Computed values

- TaRu3O8 (R-3): PBEsol (remark: without LO-TO splitting) highest-frequency Γ mode without LO–TO splitting 705 cm-1
- C14H20CuF12N2O2 (P2/c), at 1.5 GPa: rVV10 (remark: without LO-TO splitting) highest-frequency Γ mode without LO–TO splitting 3364 cm-1
- Sr₃FeBi₂O₉ (P3̄m1): PBEsol (remark: without LO-TO splitting) highest-frequency Γ mode without LO–TO splitting 584 cm-1
- ScSbY₂O₆ (R3): MACE-MPA-0 (machine-learned potential) (remark: without LO-TO splitting) highest-frequency Γ mode without LO–TO splitting 615 cm-1
- Ta₇V (Pmmm): MACE-MPA-0 (machine-learned potential) (remark: without LO-TO splitting) highest-frequency Γ mode without LO–TO splitting 174 cm-1
- CsMgIrCl6 (P312): r²SCAN (remark: without LO-TO splitting) highest-frequency Γ mode without LO–TO splitting 325 cm-1
- CuHf (Pm-3m): r²SCAN (remark: without LO-TO splitting) highest-frequency Γ mode without LO–TO splitting 153 cm-1
- Sn₅Pb₃Si₂ (Imm2): PET-MAD-S 1.6 (machine-learned potential) (remark: without LO-TO splitting) highest-frequency Γ mode without LO–TO splitting 300 cm-1
- Sn3Zn3Se5Te (P3m1): PBEsol (remark: without LO-TO splitting) highest-frequency Γ mode without LO–TO splitting 214 cm-1
- C₅H₅NO₃ (Pnma): SevenNet-0+D3(BJ) (machine-learned potential) (remark: without LO-TO splitting) highest-frequency Γ mode without LO–TO splitting 3262 cm-1
- Mg₂YSbO₆ (R3): SevenNet-l3i5 (machine-learned potential) (remark: without LO-TO splitting) highest-frequency Γ mode without LO–TO splitting 656 cm-1
- In6O (R-3m): r²SCAN (remark: without LO-TO splitting) highest-frequency Γ mode without LO–TO splitting 513 cm-1
- YSc₂ZnN (P4/mmm): PBEsol+U+D3(BJ) (remark: without LO-TO splitting) highest-frequency Γ mode without LO–TO splitting 484 cm-1
- Cu5RuAl6 (Cmmm): PBEsol (remark: without LO-TO splitting) highest-frequency Γ mode without LO–TO splitting 371 cm-1
- BaPt₄O₈ (R3̄m): SevenNet-l3i5 (machine-learned potential) (remark: without LO-TO splitting) highest-frequency Γ mode without LO–TO splitting 539 cm-1
- LaNiO₆Cl (P312): CHGNet 0.3.0 (machine-learned potential) (remark: not the ground state; without LO-TO splitting) highest-frequency Γ mode without LO–TO splitting 785 cm-1